First-principles data

rhombohedral Cs3Sc8Th3S16 (R-3m) by PBEsol -> modulus of rigidity 34 GPa, elastic modulus 85 GPa